{"formula": "triclinic C16H4F6P2Te2", "sg": "P-1, triclinic", "xc": "LDA", "hole effective mass (harmonic mean over directions) [m_0]": 1.542}
{"formula": "triclinic C6H6N4O2", "sg": "P-1, triclinic", "case": "biaxially strained by +2% in the (100) plane, cell otherwise fixed", "xc": "rVV10", "remark": "doubtful", "electron band mass [m_0]": 2.49}
{"formula": "rhombohedral Ga2 In2 N7 Sc3", "sg": "R3m, rhombohedral", "xc": "HLE16", "electron band mass [m_0]": 0.65}
{"formula": "Zr2MoGe2", "sg": "P4/mbm", "case": "+3% biaxial strain in the (100) plane, other dimensions held", "xc": "PBEsol+DMFT", "largest paramagnetic-state d-shell local moment at long times [μ_B]": 0.094, "largest equal-time local magnetic moment of any d shell [μ_B]": 1.754, "quasiparticle mass enhancement": 1.068}
{"formula": "orthorhombic Ge4 Hf1 Mn3 Zr1", "sg": "Fmm2, orthorhombic", "xc": "BEEF-vdW", "total magnetic moment per atom [μB/atom]": 0.6}
{"formula": "tetragonal O6 Sr1 Ta2", "sg": "P4/mmm, tetragonal", "case": "(001)-plane biaxial strain: +1%", "xc": "HSE06", "lattice strain perpendicular to the (001) planes [%]": -0.509}
{"formula": "orthorhombic Ba1 Bi2 Ge1", "sg": "Cmcm, orthorhombic", "xc": "HSE06", "remark": "doubtful", "electronic DOS in a window of about ±0.2 eV centered on the Fermi energy [states/eV per atom]": 0.285}
{"formula": "rhombohedral Cd1 La2 Ni1 O6", "sg": "R-3, rhombohedral", "case": "R-3 configuration, 50% heteroatomic pairs", "xc": "PBE0", "remark": "doubtful: it includes the strain energy of another functional's geometry", "energy relative to the R-3 ordering with 57% unlike pairs [meV per atom]": 68.28}
{"formula": "orthorhombic As6 Ba3 Ir3 Ni1 Ru2", "sg": "F222, orthorhombic", "xc": "r2SCAN", "electronic DOS in a window of about ±0.4 eV centered on the Fermi energy [states/eV per atom]": 0.544}
{"formula": "Pt3Ni7", "sg": "Amm2", "xc": "PBEsol", "electronic DOS in a window of about ±0.2 eV centered on the Fermi energy [states/eV per atom]": 1.642, "spin polarization near the Fermi level [%]": -56.61, "maximum site-projected spin moment [μ_B]": 0.705}
{"formula": "orthorhombic Ir1 Si1 Ti1", "sg": "Pnma, orthorhombic", "xc": "r2SCAN", "mean atomic volume [A^3/atom]": 15}
{"formula": "monoclinic S1 Se3 Sn2", "sg": "Cm, monoclinic", "xc": "r2SCAN+rVV10", "remark": "doubtful", "hole effective mass (harmonic mean over directions) [m_0]": 0.598}
{"formula": "monoclinic C5 Si3 Ta1 Ti1", "sg": "Cm, monoclinic", "case": "+2% [001] uniaxial strain", "xc": "PBEsol", "mean atomic volume [A^3/atom]": 12}
{"formula": "orthorhombic Fe1 H1 Sn1", "sg": "Pmma, orthorhombic", "xc": "r2SCAN", "remark": "doubtful", "ΔEf [eV/atom]": 0.5}
{"formula": "LiAuH2", "sg": "R-3m", "xc": "rVV10", "hole effective mass (harmonic mean over directions) [m_0]": 0.113}
{"formula": "TiAg3", "sg": "I4/mmm", "xc": "LDA", "compression modulus [GPa]": 143}